Relaxed structures from a DFT study of an O vacancy holding one H in amorphous In-Si-Zn oxide (In:Si:Zn = 3:1:2)

They can include metastable forms and reference structures, such as a clean host or a free molecule. Learned potentials proposed many of the starting structures, and made any amorphous part.

A periodic cell (HIn30O84Si10Zn20, charge +1), relaxed in r2SCAN:
145
Lattice="12.1842 0 0 0 12.1842 0 0 0 12.1842" pbc="T T T"
O 4.342 10.524 0.042
Si 9.568 2.397 0.146
O 9.29 4.004 0.056
In 11.248 10.535 0.282
O 1.391 7.468 0.516
O 9.16 10.829 0.648
Si 2.862 10.959 0.609
In 7.88 5.612 0.669
O 2.976 0.398 0.753
In 1.917 3.83 0.869
O 9.19 7.758 0.864
O 3.833 2.951 1.023
In 11.44 7.363 1.035
O 0.187 0.07 1.072
Zn 4.854 4.683 1.141
O 5.918 6.525 1.052
O 0.174 4.892 1.188
O 3.745 8.008 1.318
In 5.936 11.274 1.321
O 9.193 1.826 1.618
O 3.03 5.525 1.554
O 6.221 1.534 1.707
Si 2.451 7.047 1.684
O 6.142 9.087 1.727
Si 5.259 7.735 1.915
In 8.275 9.285 1.905
O 11.636 9.307 1.985
O 2.434 10.398 2.097
Zn 11.864 1.576 2.341
Zn 9.207 12.17 2.264
O 8.556 5.197 2.517
In 3.381 1.344 2.648
O 1.599 2.582 2.627
O 5.982 4.086 2.715
O 7.581 11.206 2.796
In 0.559 10.924 2.897
Si 6.1 2.486 3.03
Zn 9.121 3.412 2.958
O 11.134 6.631 3.009
O 4.761 11.68 3.023
Zn 11.86 4.796 3.062
O 11.01 3.054 3.206
O 1.833 7.364 3.155
O 10.959 12.035 3.254
O 4.977 7.223 3.469
O 8.192 8.262 3.694
Zn 3.439 10.564 3.821
O 4.846 2.087 3.938
O 7.529 2.371 3.896
In 9.209 6.468 4.007
O 2.159 0.12 4.11
Zn 2.054 3.804 4.124
In 5.567 5.301 4.315
In 12.051 7.986 4.293
Zn 6.259 11.601 4.287
O 3.44 5.086 4.73
O 0.423 4.526 4.919
O 9.271 4.535 4.919
In 3.192 7.257 4.859
O 0.201 10.042 4.866
Zn 11.33 2.909 5.136
H 6.991 6.339 5.061
O 9.602 1.375 5.177
O 3.183 9.381 5.237
Si 8.051 1.693 5.322
In 10.862 11.791 5.35
Si 1.792 0.967 5.496
O 0.175 1.271 5.479
O 2.574 2.399 5.498
O 10.278 7.612 5.466
In 7.92 9.204 5.468
O 7.034 0.523 5.693
O 6.08 10.234 5.677
O 1.26 7.42 5.829
O 9.233 10.646 5.987
O 5.639 4.538 6.308
Si 8.989 4.143 6.432
O 7.96 2.848 6.519
Zn 0.995 5.582 6.47
In 3.776 3.736 6.595
In 1.318 9.41 6.654
O 4.442 7.362 6.805
O 1.982 0.118 6.854
In 4.61 9.472 6.944
O 10.422 3.513 6.984
In 6.457 6.367 7.066
O 7.598 8.153 7.236
O 8.434 5.351 7.325
Zn 10.259 7.837 7.318
Zn 6.481 11.905 7.433
O 11.134 11.881 7.499
O 2.552 5.108 7.65
Zn 9.214 11.522 7.689
Zn 0.299 1.025 7.857
O 11.828 5.528 7.871
O 11.868 8.931 7.936
O 5.647 1.434 7.955
O 2.837 9.806 7.993
Si 11.359 4.02 8.262
O 3.388 2.547 8.427
O 0.36 2.911 8.368
Zn 7.482 2.177 8.451
O 5.811 10.409 8.525
O 8.01 0.368 8.727
Zn 2.521 11.547 8.66
In 3.601 6.708 8.834
Zn 7.49 9.321 8.773
O 5.809 6.288 9.033
Si 4.51 1.555 9.063
O 9.879 7.165 9.067
O 9.242 10.212 9.236
In 11.44 10.516 9.261
O 7.362 3.734 9.447
In 8.729 5.329 9.435
In 2.068 3.884 9.473
O 1.774 7.597 9.492
O 0.864 12.102 9.47
O 10.379 4.047 9.554
In 12.03 6.928 9.631
O 3.94 0.162 9.685
In 5.623 4.519 10.204
O 3.657 5.037 10.284
O 4.342 8.202 10.311
O 0.696 5.066 10.399
Zn 5.241 10.823 10.408
O 5.042 2.29 10.465
Zn 6.127 7.608 10.666
O 7.354 9.118 10.718
In 8.584 11.659 10.753
O 10.791 11.871 10.841
O 7.789 6.411 10.939
In 9.279 8.15 10.916
O 11.291 9.069 10.951
O 1.764 2.517 11.236
In 2.512 8.51 11.184
In 0.364 0.895 11.264
O 8.611 1.612 11.275
O 10.83 6.508 11.426
In 11.314 4.473 11.573
O 6.557 11.985 11.568
Zn 3.529 1.759 11.677
O 1.782 10.395 11.714
In 6.648 2.006 11.901
O 11.177 2.341 12.024
O 6.37 4.097 12.131

A periodic cell (HIn30O84Si10Zn20, charge +1), relaxed in HSE06:
145
Lattice="12.1842 0 0 0 12.1842 0 0 0 12.1842" pbc="T T T"
Si 9.57 2.397 0.136
O 9.293 4 0.067
O 4.362 10.529 0.059
In 11.195 10.557 0.259
O 1.395 7.456 0.537
O 9.13 10.838 0.645
Si 2.875 10.947 0.614
In 7.859 5.577 0.67
O 2.977 0.384 0.762
In 1.924 3.795 0.888
O 9.211 7.788 0.868
O 3.834 2.933 1.026
In 11.437 7.405 1.039
O 0.162 0.066 1.052
O 5.92 6.509 1.064
Zn 4.849 4.67 1.153
O 0.19 4.836 1.177
O 3.751 7.989 1.337
In 5.946 11.253 1.326
O 9.232 1.822 1.611
O 3.023 5.507 1.558
O 6.247 1.546 1.702
Si 2.457 7.029 1.698
O 6.152 9.063 1.736
Si 5.264 7.716 1.927
In 8.274 9.279 1.913
O 11.625 9.336 1.928
O 2.423 10.4 2.1
Zn 9.198 12.168 2.252
Zn 11.865 1.564 2.374
O 8.58 5.218 2.505
In 3.389 1.325 2.65
O 1.619 2.565 2.641
O 5.982 4.09 2.732
O 7.574 11.195 2.793
In 0.538 10.894 2.869
Si 6.108 2.488 3.024
Zn 9.132 3.422 2.954
Zn 11.865 4.801 3.048
O 11.158 6.649 2.995
O 4.765 11.671 3.011
O 11.015 3.062 3.217
O 1.848 7.348 3.168
O 10.969 12.023 3.257
O 4.988 7.21 3.479
O 8.233 8.288 3.721
Zn 3.423 10.574 3.827
O 4.856 2.073 3.917
O 7.539 2.381 3.886
In 9.23 6.486 3.995
O 2.188 0.124 4.13
Zn 2.073 3.801 4.136
In 5.569 5.29 4.335
In 12.081 7.946 4.322
Zn 6.252 11.621 4.287
O 3.455 5.098 4.745
O 0.223 10.01 4.835
O 0.442 4.539 4.907
O 9.267 4.565 4.918
In 3.212 7.259 4.864
Zn 11.347 2.93 5.144
H 6.975 6.332 5.067
O 9.603 1.379 5.178
O 3.209 9.367 5.237
Si 8.058 1.709 5.313
In 10.863 11.799 5.342
Si 1.8 0.98 5.498
O 0.186 1.279 5.451
O 2.589 2.408 5.512
O 10.328 7.561 5.47
In 7.897 9.232 5.477
O 7.036 0.549 5.684
O 6.075 10.273 5.71
O 1.291 7.417 5.84
O 9.232 10.655 5.969
O 5.623 4.544 6.329
Si 8.99 4.165 6.426
O 7.967 2.867 6.503
Zn 1.005 5.578 6.476
In 3.772 3.744 6.614
In 1.328 9.403 6.64
O 4.439 7.367 6.836
O 1.97 0.157 6.87
O 10.42 3.542 6.981
In 4.61 9.466 6.957
In 6.44 6.371 7.079
O 7.557 8.162 7.215
O 8.421 5.36 7.325
Zn 10.313 7.826 7.319
Zn 6.46 11.91 7.425
O 11.132 11.894 7.476
O 2.552 5.102 7.663
Zn 9.215 11.559 7.669
Zn 0.299 1.028 7.857
O 5.619 1.433 7.949
O 11.828 5.536 7.868
O 11.878 8.972 7.911
O 2.831 9.826 7.966
Si 11.353 4.036 8.271
Zn 7.453 2.195 8.415
O 3.384 2.557 8.441
O 0.342 2.918 8.37
O 5.799 10.408 8.537
O 7.99 0.387 8.706
Zn 2.497 11.55 8.666
Zn 7.493 9.328 8.764
In 3.592 6.691 8.854
O 5.813 6.275 9.046
Si 4.498 1.559 9.067
O 9.894 7.16 9.075
O 9.223 10.254 9.212
In 11.411 10.523 9.247
O 7.347 3.739 9.437
In 8.713 5.327 9.424
In 2.057 3.874 9.48
O 1.756 7.58 9.508
O 0.836 12.095 9.481
O 10.364 4.072 9.55
In 12.027 6.899 9.642
O 3.921 0.173 9.685
In 5.617 4.506 10.201
O 3.656 5.01 10.268
O 4.311 8.133 10.339
O 0.663 5.037 10.371
Zn 5.24 10.877 10.409
O 5.044 2.274 10.469
Zn 6.126 7.6 10.66
O 7.382 9.071 10.696
In 8.577 11.684 10.726
O 10.764 11.884 10.825
In 9.284 8.124 10.926
O 11.254 9.098 10.935
O 7.817 6.384 10.955
O 1.756 2.507 11.243
In 2.497 8.484 11.194
In 0.343 0.897 11.26
O 8.59 1.62 11.284
O 10.866 6.521 11.448
In 11.308 4.479 11.584
O 6.565 11.981 11.573
Zn 3.515 1.745 11.677
O 1.825 10.373 11.706
In 6.64 2.003 11.902
O 11.163 2.347 11.971
O 6.358 4.088 12.124

A periodic cell (In30O85Si10Zn20), relaxed in r2SCAN:
145
Lattice="12.1842 0 0 0 12.1842 0 0 0 12.1842" pbc="T T T"
O 9.284 4.027 0.032
O 4.354 10.522 0.035
Si 9.549 2.421 0.149
In 11.252 10.547 0.25
O 1.365 7.455 0.487
Si 2.864 10.943 0.59
O 9.164 10.865 0.616
O 2.985 0.384 0.737
In 7.888 5.652 0.668
O 9.143 7.756 0.795
In 1.912 3.835 0.853
O 0.198 0.066 1.046
O 3.818 2.958 1.011
O 5.908 6.551 1.029
In 11.407 7.365 1.04
Zn 4.849 4.692 1.147
O 0.169 4.87 1.194
O 3.719 8.022 1.249
In 5.919 11.306 1.314
O 3.025 5.535 1.518
O 9.124 1.857 1.61
O 6.165 1.557 1.704
Si 2.432 7.053 1.656
O 6.138 9.097 1.769
Si 5.224 7.756 1.88
In 8.287 9.321 1.851
O 11.629 9.315 1.922
O 2.423 10.393 2.078
Zn 9.204 0.014 2.262
Zn 11.884 1.567 2.315
O 8.535 5.195 2.518
In 3.358 1.328 2.638
O 1.59 2.573 2.608
O 5.958 4.103 2.729
O 7.557 11.255 2.742
In 0.537 10.884 2.891
Si 6.051 2.501 3.039
Zn 9.091 3.409 2.987
O 11.084 6.613 2.992
O 4.745 11.676 3.031
Zn 11.802 4.793 3.057
O 1.812 7.364 3.123
O 10.995 3.021 3.182
O 10.951 12.019 3.233
O 4.888 7.239 3.409
O 8.712 8.511 3.644
Zn 3.422 10.554 3.809
O 4.786 2.105 3.933
O 7.468 2.349 3.913
O 2.119 0.111 4.094
Zn 2.049 3.81 4.1
In 9.092 6.454 4.075
In 5.622 5.396 4.301
In 11.948 7.928 4.337
Zn 6.279 11.509 4.271
O 3.441 5.087 4.7
In 3.157 7.246 4.831
O 9.289 4.425 4.913
O 0.407 4.505 4.895
O 0.141 9.996 4.853
O 7.143 6.673 5.043
O 9.531 1.282 5.129
Zn 11.326 2.887 5.108
O 3.125 9.375 5.218
Si 7.995 1.638 5.317
In 10.777 11.707 5.325
In 7.842 9.005 5.417
Si 1.756 0.962 5.481
O 0.132 1.236 5.485
O 2.532 2.399 5.489
O 10.321 7.39 5.559
O 6.049 10.087 5.584
O 6.966 0.472 5.694
O 1.241 7.392 5.817
O 9.162 10.527 5.983
O 5.664 4.561 6.261
Si 8.998 4.066 6.432
O 7.956 2.776 6.533
In 3.795 3.758 6.528
Zn 0.956 5.56 6.452
In 1.264 9.369 6.652
O 1.971 0.111 6.834
O 4.439 7.362 6.791
In 4.562 9.466 6.903
O 10.429 3.422 6.988
In 6.552 6.378 7.055
Zn 10.065 7.878 7.346
O 7.794 8.158 7.347
O 8.471 5.259 7.358
O 11.092 11.826 7.473
Zn 6.48 11.912 7.456
O 2.544 5.091 7.611
Zn 9.173 11.401 7.669
Zn 0.259 0.977 7.812
O 11.837 5.447 7.884
O 11.806 8.904 7.925
O 5.675 1.441 7.978
O 2.799 9.801 7.97
Si 11.358 3.948 8.264
O 3.409 2.556 8.39
O 0.361 2.845 8.386
Zn 7.514 2.152 8.474
O 5.78 10.411 8.486
Zn 2.515 11.551 8.633
O 8.036 0.332 8.722
In 3.607 6.699 8.776
Zn 7.449 9.344 8.797
O 5.816 6.281 8.997
Si 4.511 1.566 9.056
O 9.885 7.107 9.099
O 9.235 10.178 9.293
In 11.437 10.501 9.251
In 2.071 3.878 9.435
O 1.76 7.573 9.443
O 0.851 12.083 9.446
O 7.364 3.693 9.488
In 8.747 5.277 9.465
O 10.39 3.982 9.565
In 12.017 6.896 9.597
O 3.938 0.163 9.657
In 5.627 4.53 10.194
O 3.659 5.039 10.241
O 4.322 8.188 10.273
O 0.717 5.051 10.408
Zn 5.243 10.824 10.401
O 5.023 2.295 10.467
Zn 6.105 7.589 10.644
O 7.294 9.124 10.732
In 8.588 11.683 10.756
O 10.791 11.89 10.815
O 7.764 6.397 10.914
In 9.261 8.161 10.874
O 11.289 9.07 10.935
In 2.487 8.476 11.148
In 0.35 0.908 11.233
O 1.758 2.509 11.215
O 8.605 1.631 11.266
O 10.841 6.498 11.428
In 11.326 4.47 11.575
O 6.547 12.011 11.553
Zn 3.52 1.76 11.672
O 1.801 10.379 11.682
In 6.64 2.031 11.904
O 11.163 2.337 12.056
O 6.358 4.116 12.133

A periodic cell (HIn30O84Si10Zn20, net moment 1 μB), relaxed in r2SCAN:
145
Lattice="12.1842 0 0 0 12.1842 0 0 0 12.1842" pbc="T T T"
O 9.317 4.037 0.036
O 4.371 10.507 0.017
Si 9.545 2.428 0.182
O 9.058 10.329 0.153
In 11.177 10.55 0.162
O 1.38 7.464 0.477
In 7.946 5.665 0.64
Si 2.894 10.952 0.573
O 3.02 0.386 0.728
O 5.906 6.665 0.749
In 1.951 3.86 0.758
O 9.101 7.636 0.832
O 3.833 2.952 0.874
O 0.19 0.033 0.971
In 11.414 7.348 1.034
Zn 4.855 4.692 1.052
O 0.21 4.893 1.16
O 3.733 8.062 1.207
In 5.974 11.31 1.256
O 3.063 5.552 1.48
O 9.062 1.902 1.643
Si 2.473 7.071 1.636
O 6.131 1.588 1.726
O 6.192 9.131 1.683
Si 5.268 7.792 1.758
O 11.502 9.329 1.822
In 8.358 9.289 1.877
O 2.444 10.426 2.069
Zn 11.955 1.591 2.258
O 1.617 2.635 2.542
O 8.545 5.194 2.509
In 3.358 1.367 2.572
O 5.931 4.163 2.663
O 7.723 11.264 2.654
Zn 9.197 0.342 2.834
In 0.508 10.839 2.768
Si 5.984 2.571 3.015
Zn 9.114 3.433 2.993
Zn 11.852 4.812 3.007
O 11.15 6.653 2.998
O 4.867 11.676 3.016
O 1.867 7.395 3.098
O 11.029 3.029 3.162
O 11.069 12.119 3.221
O 5.012 7.183 3.252
O 8.442 8.355 3.688
Zn 3.415 10.682 3.803
O 4.689 2.23 3.888
O 7.344 2.405 3.954
Zn 2.147 3.893 4.013
In 9.204 6.428 4.03
O 2.226 0.217 4.12
Zn 6.405 11.411 4.179
In 5.66 5.444 4.266
In 11.968 8.007 4.396
O 3.495 5.185 4.686
O 0.094 10.041 4.664
O 9.317 1.04 4.816
O 0.475 4.55 4.824
H 7.305 6.133 4.84
In 3.186 7.334 4.803
O 9.336 4.365 4.874
Zn 11.499 2.957 5.057
O 3.393 9.407 5.126
Si 7.878 1.569 5.271
In 10.904 11.617 5.303
In 7.668 9.145 5.422
Si 1.815 1.071 5.486
O 0.157 1.262 5.491
O 2.505 2.552 5.467
O 10.366 7.304 5.537
O 6.83 0.41 5.684
O 1.204 7.351 5.769
O 5.872 8.04 5.878
O 9.156 10.529 5.925
O 5.668 4.715 6.274
Si 9.041 4.001 6.389
Zn 0.947 5.529 6.436
O 8.043 2.666 6.505
In 3.791 3.867 6.523
O 2.062 0.354 6.894
In 4.553 9.352 6.901
O 10.476 3.385 6.954
In 6.671 6.441 7.049
O 3.51 7.518 7.056
O 8.504 5.219 7.283
Zn 10.078 7.819 7.326
O 8.081 8.096 7.272
In 1.57 8.617 7.398
O 11.066 11.82 7.436
Zn 9.156 11.368 7.624
Zn 6.451 11.949 7.551
O 2.463 5.049 7.654
Zn 0.262 0.972 7.766
O 11.815 5.455 7.884
O 5.716 1.47 7.996
O 11.771 8.782 8.003
O 2.923 9.969 8.097
Si 11.369 3.942 8.251
O 5.848 10.311 8.315
O 3.532 2.714 8.378
O 0.365 2.838 8.394
Zn 7.574 2.159 8.517
Zn 2.53 11.708 8.623
O 8.067 0.335 8.693
Zn 7.503 9.22 8.696
O 5.767 6.304 8.938
In 3.595 6.591 8.902
Si 4.552 1.659 9.066
O 9.843 7.132 9.156
In 11.411 10.498 9.204
O 9.2 10.142 9.276
O 7.409 3.763 9.396
In 2.054 3.854 9.436
In 8.798 5.312 9.441
O 1.71 7.618 9.404
O 0.792 12.065 9.416
O 10.403 3.963 9.554
O 3.83 0.381 9.737
In 11.928 6.927 9.672
In 5.671 4.521 10.168
O 3.674 5.022 10.335
O 4.307 8.234 10.341
O 5.126 2.381 10.448
O 0.743 5.09 10.421
Zn 5.287 10.124 10.426
O 7.045 9.088 10.584
In 8.539 11.7 10.713
O 10.732 11.911 10.773
O 7.783 6.414 10.878
Zn 6.049 7.419 10.853
In 9.198 8.286 10.941
O 11.359 9.037 10.865
In 0.311 0.904 11.189
O 1.736 2.492 11.17
In 2.428 8.524 11.153
O 8.624 1.66 11.27
Zn 3.514 1.669 11.549
O 10.818 6.471 11.458
In 11.344 4.451 11.567
O 6.598 12.062 11.589
O 1.809 10.415 11.673
In 6.646 2.029 11.942
O 11.169 2.324 12.126
O 6.42 4.142 12.114

A periodic cell (HIn30O84Si10Zn20, net moment 1 μB), relaxed in HSE06:
145
Lattice="12.1842 0 0 0 12.1842 0 0 0 12.1842" pbc="T T T"
O 9.322 4.043 0.031
O 4.38 10.508 0.035
O 9.017 10.337 0.142
In 11.115 10.57 0.135
Si 9.546 2.435 0.168
O 1.377 7.446 0.507
In 7.944 5.656 0.636
Si 2.898 10.941 0.583
O 3.008 0.372 0.74
O 5.911 6.663 0.743
In 1.96 3.814 0.785
O 9.095 7.644 0.822
O 0.153 0.022 0.945
O 3.836 2.928 0.872
In 11.401 7.374 1.041
Zn 4.854 4.672 1.06
O 0.229 4.836 1.152
O 3.731 8.038 1.21
In 5.985 11.3 1.255
O 3.06 5.527 1.484
O 9.101 1.907 1.636
O 6.16 1.609 1.727
Si 2.478 7.043 1.653
O 6.189 9.119 1.679
Si 5.27 7.779 1.758
O 11.465 9.348 1.772
In 8.342 9.28 1.869
O 2.423 10.432 2.077
Zn 11.967 1.583 2.297
O 8.576 5.204 2.492
In 3.378 1.344 2.576
O 1.64 2.608 2.563
O 7.726 11.253 2.642
O 5.935 4.176 2.677
In 0.471 10.808 2.718
Zn 9.196 0.345 2.83
Si 5.993 2.583 3.013
Zn 9.131 3.438 2.993
Zn 11.864 4.819 3.001
O 11.169 6.671 2.996
O 4.871 11.672 2.997
O 1.883 7.371 3.113
O 11.043 3.039 3.18
O 5.019 7.173 3.246
O 11.082 12.12 3.226
O 8.439 8.354 3.681
Zn 3.402 10.696 3.81
O 4.697 2.234 3.869
O 7.351 2.419 3.952
Zn 2.175 3.885 4.03
In 9.207 6.436 4.014
O 2.285 0.233 4.161
Zn 6.41 11.424 4.169
In 5.663 5.454 4.277
In 11.968 7.994 4.429
O 0.073 10.027 4.613
O 3.51 5.207 4.706
O 9.312 1.035 4.802
O 0.503 4.563 4.815
H 7.306 6.131 4.831
In 3.184 7.337 4.811
O 9.331 4.388 4.874
Zn 11.529 2.972 5.068
O 3.45 9.387 5.103
Si 7.883 1.577 5.261
In 10.912 11.604 5.291
In 7.69 9.123 5.43
Si 1.843 1.091 5.504
O 0.187 1.272 5.482
O 2.537 2.57 5.494
O 10.354 7.309 5.529
O 6.832 0.426 5.675
O 1.213 7.372 5.788
O 5.891 8.03 5.9
O 9.152 10.54 5.908
O 5.664 4.731 6.281
Si 9.046 4.014 6.383
Zn 0.956 5.535 6.439
O 8.058 2.673 6.493
In 3.796 3.899 6.545
O 2.069 0.397 6.925
O 10.482 3.407 6.947
In 4.556 9.34 6.892
In 6.669 6.439 7.065
O 3.509 7.521 7.082
O 8.498 5.219 7.285
Zn 10.084 7.796 7.337
O 8.089 8.082 7.276
In 1.577 8.597 7.444
O 11.078 11.816 7.411
Zn 6.435 11.953 7.544
Zn 9.166 11.398 7.608
O 2.464 5.059 7.667
Zn 0.264 0.978 7.763
O 11.806 5.47 7.871
O 5.686 1.462 7.995
O 11.78 8.782 8.018
O 2.917 9.984 8.05
Si 11.368 3.961 8.254
O 5.841 10.301 8.296
O 3.548 2.757 8.397
O 0.356 2.852 8.395
Zn 7.542 2.17 8.486
Zn 2.508 11.698 8.636
O 8.049 0.345 8.677
Zn 7.505 9.233 8.68
In 3.597 6.592 8.918
O 5.763 6.294 8.95
Si 4.538 1.672 9.072
O 9.846 7.119 9.176
In 11.385 10.499 9.197
O 9.184 10.169 9.256
O 7.388 3.772 9.38
In 2.048 3.86 9.442
In 8.787 5.303 9.438
O 1.706 7.616 9.438
O 0.763 12.053 9.427
O 10.393 3.98 9.545
O 3.788 0.417 9.742
In 11.923 6.922 9.678
In 5.657 4.503 10.165
O 3.672 5.023 10.329
O 0.706 5.08 10.378
O 4.295 8.219 10.361
Zn 5.286 10.068 10.438
O 5.132 2.371 10.452
O 7.051 9.059 10.567
In 8.521 11.715 10.695
O 10.7 11.924 10.753
O 7.803 6.399 10.884
Zn 6.059 7.395 10.856
In 9.189 8.277 10.941
O 11.31 9.06 10.856
In 0.285 0.908 11.181
O 1.721 2.492 11.175
In 2.432 8.49 11.194
O 8.603 1.671 11.277
Zn 3.491 1.645 11.542
O 10.854 6.482 11.48
In 11.347 4.459 11.571
O 6.603 12.069 11.605
O 1.84 10.384 11.676
In 6.64 2.03 11.946
O 11.158 2.334 12.077
O 6.413 4.141 12.104

A periodic cell (HIn30O84Si10Zn20, charge -1), relaxed in r2SCAN:
145
Lattice="12.1842 0 0 0 12.1842 0 0 0 12.1842" pbc="T T T"
O 4.422 10.543 0.01
Si 9.646 2.279 0.16
O 9.225 3.852 0.221
In 11.164 10.524 0.364
O 1.402 7.455 0.511
Si 2.93 10.945 0.57
O 2.986 0.387 0.702
In 7.667 5.353 0.718
O 9.085 10.871 0.678
O 5.901 6.649 0.833
In 1.88 3.756 0.85
Zn 4.76 4.687 0.894
O 3.817 2.925 0.96
O 9.41 8.01 0.969
O 0.175 0.068 1.096
In 11.498 7.427 1.054
O 0.169 4.827 1.159
In 6.002 11.437 1.223
O 3.728 8.026 1.259
O 6.392 1.616 1.402
O 3.033 5.501 1.448
O 9.516 1.663 1.645
Si 2.478 7.018 1.653
O 6.105 9.144 1.746
Si 5.255 7.763 1.83
In 8.204 9.303 1.954
O 11.786 9.344 2.043
O 2.495 10.392 2.057
Zn 11.646 1.513 2.308
Zn 9.18 12.097 2.334
O 6.108 4.161 2.368
O 8.593 5.32 2.515
In 3.391 1.357 2.612
O 1.667 2.611 2.662
Si 6.209 2.565 2.723
O 7.51 11.25 2.803
Zn 9.229 3.541 2.907
In 0.646 10.978 2.927
O 4.755 11.74 2.937
O 11.249 6.625 2.988
Zn 11.977 4.798 3.055
O 11.063 3.089 3.2
O 1.908 7.273 3.151
O 5.004 7.142 3.33
O 10.954 11.961 3.283
O 4.988 2.168 3.674
O 7.622 2.454 3.66
Zn 3.543 10.48 3.743
O 8.228 8.307 3.76
In 9.343 6.569 3.989
O 2.168 0.086 4.087
Zn 2.167 3.8 4.142
In 5.902 5.307 4.227
In 12.15 8.007 4.26
Zn 6.186 11.736 4.257
O 3.603 4.999 4.811
O 0.49 4.485 4.903
O 9.414 4.609 4.882
In 3.291 7.148 4.855
O 0.26 10.047 4.891
O 9.609 1.444 5.095
Si 8.055 1.791 5.137
Zn 11.346 2.917 5.131
O 3.329 9.274 5.144
In 10.811 11.777 5.356
O 7.01 0.68 5.546
Si 1.8 0.933 5.479
O 0.187 1.276 5.473
O 2.671 2.316 5.456
O 10.468 7.535 5.479
In 7.693 9.226 5.525
H 6.259 7.869 5.67
O 1.337 7.394 5.811
O 5.979 10.519 5.822
O 9.106 10.687 5.892
O 7.877 2.971 6.309
Si 8.992 4.199 6.359
Zn 0.863 5.597 6.451
In 3.716 3.731 6.65
In 1.238 9.337 6.69
O 1.944 0.07 6.831
In 4.583 9.398 6.949
O 10.331 3.474 7.004
In 6.381 6.371 6.968
O 4.289 7.292 6.994
O 8.393 5.37 7.255
Zn 10.031 7.935 7.318
O 8.017 8.223 7.323
Zn 6.411 11.845 7.343
O 5.4 4.445 7.511
O 11.058 11.879 7.474
O 2.354 5.036 7.632
Zn 9.12 11.51 7.638
Zn 0.243 1.007 7.831
O 5.464 1.352 7.786
O 11.728 5.49 7.858
O 11.763 8.943 7.927
O 2.79 9.75 7.952
Zn 7.292 2.205 8.151
Si 11.226 4.011 8.307
O 3.16 2.389 8.387
O 0.193 2.862 8.442
O 5.8 10.27 8.547
O 7.876 0.403 8.576
Zn 2.445 11.478 8.63
In 3.361 6.654 8.799
Si 4.37 1.466 8.947
Zn 7.497 9.221 8.86
O 6.445 6.36 9.097
O 9.853 7.157 9.132
O 9.208 10.297 9.241
In 11.383 10.504 9.291
In 8.503 5.416 9.397
O 0.811 12.07 9.438
O 7.394 3.477 9.547
In 1.963 3.811 9.452
O 1.644 7.643 9.499
O 3.899 0.058 9.612
O 10.232 4.143 9.579
In 11.932 6.889 9.601
In 5.544 4.48 9.685
O 3.616 5.004 10.136
O 4.944 2.246 10.297
O 4.32 7.931 10.303
O 0.625 5.03 10.377
Zn 5.274 10.847 10.352
In 8.565 11.629 10.75
Zn 6.166 7.486 10.829
O 7.371 9.061 10.796
O 10.795 11.858 10.901
In 9.297 8.088 11.026
O 11.274 9.105 10.996
O 1.771 2.463 11.215
O 7.999 6.373 11.178
In 2.537 8.467 11.173
In 0.384 0.844 11.264
O 8.691 1.516 11.295
O 6.551 12.036 11.413
In 6.735 2.18 11.48
O 10.879 6.533 11.494
Zn 3.569 1.746 11.624
In 11.214 4.499 11.574
O 1.873 10.377 11.661
O 6.188 4.19 11.822
O 11.218 2.362 11.91
